Simulation summary

r²SCAN predicts that a (11$\bar{2}$0) slab of GaAl$_3$N$_2$P$_2$ [P3m1] (8.7 Å film) has a calculated bandgap of 1.37 eV.